| Formula | Space group | System | Functional | Result |
|---|---|---|---|---|
| C30H18F4 | P-1 | - | r2SCAN+rVV10 | volume 9.4 Å^3/atom |
| MgHfPd2Sb2 | I-42d | - | r²SCAN | shear modulus 47.9 GPa; modulus of elasticity 125 GPa; Poisson's ratio 0.31; D_calc 8.66 g/cm³; bulk modulus of elasticity 109 GPa; elastic anisotropy index Aᵁ 0.28 |
| Mg3Al | I4/mmm | - | r²SCAN | 450 nm reflectance 88 %; 550 nm reflectance 87 %; 633 nm reflectance 87 %; 650 nm reflectance 87 % |
| Sr5Pd2Au | I4/mcm | - | r²SCAN | product of resistivity and electron mean free path along the least favourable axis 32.9 ×10⁻¹⁶ Ω m² |
| Na2PdF4 | P21/c | - | r²SCAN | average QTAIM charge of Na 0.91 e; average QTAIM charge of Pd 1.09 e; average QTAIM charge of F -0.73 e |
| C12H20Cl2ORuS | P-1 | - | r2SCAN+rVV10 | hole effective mass m_h* at 13° to the [011] axis 6.4 m_e; effective mass of holes at 4° to the a-axis 18 m_e |
| La2YNi2 | Cmmm | - | r²SCAN | color coordinate L* 81; a* value 1; CIELAB b* (+ yellow, − blue) -1; C* 1 |
| WMo5 | C2/m | - | r²SCAN | Fermi-level DOS projected onto W 5d orbitals (per eV per W atom) 0.39; Fermi-level DOS projected onto Mo 4d orbitals (per eV per Mo atom) 0.46 |
| Rb2NaUTe4 | P2/m | - | r2SCAN+rVV10 | formation energy from the elements -1.09 eV atom⁻¹ |
| LaZrNi2 | P4/mmm | - | r²SCAN | optical absorption per unit volume of a small spherical particle in water between 400 and 700 nm 16 μm²/μm³; optical absorption per unit volume of a small spherical particle in water between 700 and 1350 nm 6.3 μm²/μm³ |
| CsGdMnSe3 | Cmcm | 155Gd Mössbauer parameters | r2SCAN+rVV10 | isomer shift δ at the Gd site referred to a source embedded in SmPd3 0.52 mm/s; eQV_zz(Gd) 2.84 mm/s; Gd-site V_zz 6.45 ×10²¹ V/m²; asymmetry parameter of the electric field gradient at Gd 0.45 |
| NaSrP3O9 | P-1 | - | r²SCAN | 44 component of the elastic stiffness tensor in Voigt notation 22.2 GPa; 55 component of the elastic stiffness tensor in Voigt notation 30.9 GPa; 66 component of the elastic stiffness tensor in Voigt notation 25.9 GPa; 14 component of the elastic stiffness tensor in Voigt notation 5.3 GPa; 15 component of the elastic stiffness tensor in Voigt notation 0.3 GPa; 16 component of the elastic stiffness tensor in Voigt notation -22.9 GPa |
| GaVO4 | Cmcm | - | r2SCAN+SOC | magnitude of the valence-band spin splitting 0.00 meV; linear-in-k valence-band spin-splitting parameter 0.00 eV Å; conduction band spin-splitting energy 0.00 meV; conduction-band spin-splitting coefficient α 0.00 eV Å |
| Li5Mn3Fe2O10 | P-1 | - | r2SCAN+U | number of 3d electrons per manganese atom in filled states 4.9; occupied Mn 3d band center relative to the valence band maximum -3.79 eV; number of 3d electrons per iron atom in filled states 5.7; occupied Fe 3d band center relative to the valence band maximum -6.07 eV; number of 2p electrons per oxygen atom in filled states 5.2; occupied O 2p band center relative to the valence band maximum -3.36 eV |
| C6H4Cl3N | P21 | - | HSE06 | calculated direct band gap 4.24 eV; calculated E_g (with SOC) 4.11 eV |
| Tl2PmYSe4 | P2/m | - | r2SCAN+rVV10 | volume 29.3 Å^3/atom |